First-principles data

Q: What does ωB97M-V/SMD//B3LYP-D4 give for the Y2O3 model cluster Y(OH)F(H2O)-OY(OH)2(H2O) at the second transition state of its yttrium–oxygen bond scission by H3PO4 in aqueous medium (3 further explicit waters, etchant at 1 mol/L, a path on which the metal first binds the new group; at this point: Y-O forms)?
A: The WBI(Y–O_leaving) is 0.47, the IAO partial charge of the central Y is 1.48 e, the partial charge on the leaving oxygen from intrinsic atomic orbital analysis is -0.83 e and the bond order (Wiberg) of the nascent Y–O bond is 0.12.

Q: What does r2SCAN+rVV10 give for a Pca2_1 HfO2 (001) slab in vacuum (6 cation layers) (polar axis: c, cell: 1x2 (52 Å²), adsorbates: OH⁻ (positive face) and H⁺ (negative face), pairs per cell: 1) (remark: not checked against measurements)?
A: The E_rel of the parent crystal (reference: bulk monoclinic P21/c) is 44.8 meV per cation.

Q: What does r2SCAN with HSE06 band edges give for the Pd interstitial in low quartz (silica) (atoms exchanged with reservoirs of the pure elements) (remark: a lower state may be missing; not checked against measurements)?
A: The formation energy for EF in the middle of the band gap is 3.55 eV and the stable charge state q at midgap EF is 1 e.

Task: estimate the HSE06 on r2SCAN+rVV10 geometries result for wurtzite AlN with Ca on 16.7% of the cation sites and Ti on 16.7% of the cation sites (stress-free, one quasi-random Al32Ca8Ti8N48 cell, lowest unconstrained path found for polarization reversal in 48 formula units).
Answer: theoretical VBM–CBM gap (at the transition state) 2.3 eV

Task: estimate the scalar-relativistic Hartree-Fock result for the Li + N system (two neutral atoms in free space) (lowest state found, referenced to the free atoms) (remark: not checked against measurements).
Answer: interaction potential at an internuclear distance of 1.2 Å 3.699 eV, interaction potential at an internuclear distance of 1.3 Å 2.076 eV, interaction potential at an internuclear distance of 1.4 Å 1.093 eV and interaction potential at an internuclear distance of 1.5 Å 0.539 eV

Task: estimate the binary-encounter-Bethe (BEB) theory on Hartree-Fock orbitals with an ωB97M-V threshold result for gaseous WH2Cl2 (name: dichlorodihydridotungsten) (remark: not checked against measurements; Hartree-Fock's electronic state may differ from DFT's).
Answer: total electron ionization cross section at 70 eV 11.4 Å², total electron ionization cross section at 100 eV 11.0 Å², total electron ionization cross section at 200 eV 8.59 Å², total electron ionization cross section at 500 eV 4.98 Å² and total electron ionization cross section at 1000 eV 3.01 Å²

Q: What does r2SCAN ΔSCF on r2SCAN+rVV10 geometries give for a surface Ir atom (bonded to 9 Ir, and to Hf of the adsorbate; 0.1 Å above the adsorbate-free surface's top heavy atom) beside the adsorbed product of the step Hf(NMe2)4 → Hf(NMe2)3* + NMe2* on pristine iridium (111) substrate (coverage = 0.98/nm2) (remark: its lab check passed, but had no case like this; the product may have lower forms)?
A: The Fermi-referenced Ir 4f7/2 XPS binding energy calibrated to a single measured peak is 60.37 eV, the Ir 4f7/2 BE shift from the substrate signal is -0.44 eV, the Ir 4f7/2 initial-state shift vs. the substrate line is -0.58 eV and the Ir 4f7/2 core-level shift from the substrate line (final-state part only) is 0.14 eV.

Q: What does harmonic transition-state theory on RPBE//rev-vdW-DF2 give for CH3OH* → CH3* + OH* over Ni-terminated δ-Ni2Si (100) (b < a < c)?
A: The log10 of the forward rate constant in s⁻¹ at 200 °C is -2.8, the log10 of the forward rate constant in s⁻¹ at 300 °C is -0.2, the log10 of the forward rate constant in s⁻¹ at 400 °C is 1.6, the lg(k_rev/s⁻¹) at 300 °C, site-normalised, unit coverages is -4.2 and the reactive sticking coefficient at 300 °C (log10) is -13.8.

Q: What does r2SCAN+rVV10 give for a free-standing (110) film of 4 cation layers cut from rutile (P42/mnm) TiO2 (2×1 cell, with 4 HF taken up on each face per 38 Å² cell) (remark: not checked against measurements)?
A: The effective CN in cation plane 1, numbered from the surface inward and averaged over both faces is 5.8 and the effective CN in cation plane 2, numbered from the surface inward and averaged over both faces is 5.9.

Task: estimate the B3LYP-D4/C-PCM with no outer waters result for aqueous [InF5(H2O)]²⁻ (octahedral, singlet).
Answer: max. harmonic vib. freq. 3820 cm-1

Q: What does r²SCAN give for the Ti interstitial in 3C-silicon carbide (at the energy minimum of the migration path) (remark: not checked against measurements)?
A: The one third of the trace of the isotropic elastic dipole tensor, Tr(P)/3, in the +4 charge state with the Fermi energy at the valence-band edge (positive if the defect expands the lattice) is 24.4 eV.

Task: estimate the r²SCAN result for a near-interface V_O at Si(001)/SiO2, interface model 2 (5.0 Å into the amorphous SiO2 from interface 1, total charge +1, reaction: Si-H-Si → Si-Si + H on a nearby anion) (remark: one path at one site in one model; the products have a lower arrangement; not checked against measurements).
Answer: back-reaction barrier, Eb,rev 1.21 eV and reaction energy 1.23 eV

Q: What does r2SCAN with HSE06 band edges give for the Co interstitial in β-gallium oxide (remark: a lower state may be missing; less sure for a partly filled d or f shell; an unsure finite-size correction; the carriers may be the host's own; a charge may not be stable; the host's gap may be too narrow)?
A: The (+4/+3) transition level above the valence band is 0.81 eV and the (+4/+3) transition level below the conduction band is 3.39 eV.

Task: estimate the rev-vdW-DF2 result for an ordered monolayer of the phosphonic acid C10H6F17O3P (R-PO(OH)2 → RPO3* + H2, R = 1H,1H,2H,2H-perfluorodecyl) on pristine (111) facet of Cu (packing density 3.64 molecules/nm², 2 per supercell) (remark: this kind of calculation missed its lab check).
Answer: molecular layer thickness, taken as the vertical distance from the uncoated surface's top atom to the layer's top atom, H not counted 15.3 Å

Task: estimate the scalar-relativistic r2SCAN result for the Ni + Re system (two neutral atoms in free space) (lowest-energy state found, μ > 0 for Re(δ+) polarity).
Answer: dipole moment function μ(R) at R = 0.35 Å -2.81 D, dipole moment function μ(R) at R = 0.4 Å 0.38 D, dipole moment function μ(R) at R = 0.45 Å 1.11 D, dipole moment function μ(R) at R = 0.5 Å 1.63 D, dipole moment function μ(R) at R = 0.6 Å 4.79 D and dipole moment function μ(R) at R = 0.7 Å 1.85 D

Task: estimate the PBE0-D3(BJ) result for the gas-phase reaction GaMe2(OEt) → GaHMe2 + MeCHO.
Answer: imaginary frequency of the transition state (absolute value) 366 cm-1, C-H distance of the breaking bond at the TS 1.858 Å, Ga-O distance of the breaking bond at the TS 2.111 Å and Ga-H distance of the forming bond at the TS 1.655 Å